Simulation summary

cubic LiTl₂InF₆ (Fm-3m, No. 225) (ε_[001] = -1%, uniaxial) was studied in GGA-PBE, where its ρ equals 6.792 g/cm^3, its ⟨dNN⟩ equals 2.300 Å, its minimum first-shell coordination distance d_min of In equals 2.118 Å, its longest center-to-vertex distance in the In coordination polyhedron equals 2.119 Å and its mean transverse strain ε_trans equals 0.471 %.
Within GGA-PBEsol, tetragonal copper(II) selenide (P4₂/mmc, No. 131) is found to have a ρ of 5.790 g/cm^3, a ⟨dNN⟩ of 2.389 Å, an a-axis length of 3.622 Å, a c-axis lattice parameter of 6.229 Å and an avg. NN distance at the Se site (4 neighbors) of 2.389 Å. Experimentally, CuSe (klockmannite, P63/mmc) has a density of 6.122 g/cm³ (298 K, X-ray density).